Computed values

Ni2Au3CuSn6 (P-31m), (11-20) facet, 3.6 Å film by vdW-DF-cx => work function Φ 4.6 eV
Y5Cu4Ga (P4/mmm), (110) surface, 7.3 Å film by HSE12s => work function Φ 3.3 eV
PtPdTe4 (C2/m), (1 1 0) facet, 7.9 Å film by HSE => work function Φ 4.8 eV
Hf2MoPtSi2 (Pmc21), (1 1 0) facet, 10.1 Å film by r²SCAN+SOC => work function Φ 4.7 eV
Ta2VRu5 (Pbam), (1 0 0) facet, 13.3 Å film by optB88-vdW => work function Φ 4.4 eV
Hf2TaAu (P4/mmm), (1 1 0) facet, 11.8 Å film by r²SCAN => work function Φ 4.2 eV
Ti3In (Pmmn), (1 0 0) facet, 11.8 Å film by HSE => work function Φ 4.3 eV
Zr2PtSi2Ge (Pmn21), (1 0 0) facet, 6.0 Å film by GGA-PBEsol => work function Φ 4.2 eV
Se (Cmcm), (110) surface, 8.7 Å film by GGA-PBEsol (remark: doubtful) => work function Φ 4.8 eV [experiment: Se (grey, P3121): work function 5.9 eV]
Mg4La2AuAg (Amm2), (110) surface, 9.9 Å film by r²SCAN+SOC => work function Φ 3.4 eV
LaSc5Zn4, slab cut parallel to the (101) plane, about 10 Å thick (on the ordered crystal's own axes) by rev-vdW-DF2 => work function Φ 3.6 eV
Zr4MnRh3 (P4/mmm), (110) surface, 9.1 Å film by vdW-DF3-opt1 => work function Φ 4.2 eV
LaTeSe2O (P4/nmm), (100) surface, 4.1 Å film by BEEF-vdW => work function Φ 3.9 eV
Co2PtNi (I4/mmm), (1 0 0) facet, 3.6 Å film by LDA+SOC => work function Φ 5.3 eV
MnAu2Ga (Fm-3m), (1 1 0) facet, 6.7 Å film by r²SCAN => work function Φ 4.6 eV
Mg2Pd2Ga3 (C2/m), (001) surface, 18.6 Å film by GGA-PBEsol => work function Φ 4.2 eV
Pt2Au, (0001) film, about 14 Å thick ({111} on the underlying cubic axes), with Pd for the outermost Pt by r²SCAN+SOC => work function Φ 5.2 eV
YCu3P2 (P-3m1), (11-20) facet, 7.9 Å film by GGA-PBEsol (remark: doubtful) => work function Φ 3.8 eV
GeTe, neutral Ge vacancy in a sheet, 36-atom cell by DFT-LDA (remark: doubtful) => work function Φ 5.1 eV
tetragonal U3Si, (1 0 1) facet, 7.3 Å film by GGA-PBEsol => work function Φ 3.4 eV
Pt2Pd7 (P-62m), (10-10) facet, 19.7 Å film by HISS => work function Φ 5.6 eV
Ca2FeMoO6 (P21/c), (0 1 0) facet, 8.3 Å film by GGA-PBEsol => work function Φ 4.3 eV
TiHfCN (P4/mmm), (1 1 0) facet, 4.4 Å film by BLYP => work function Φ 2.4 eV
ScTaN2 (P63/mmc), (11-20) facet, 7.6 Å film by GGA-PBEsol => work function Φ 3.6 eV